Ti2TaMo6 [C2/m], (100) surface, 7.7 Å film
functional: vdW-DF2
workfunction: 4.20 eV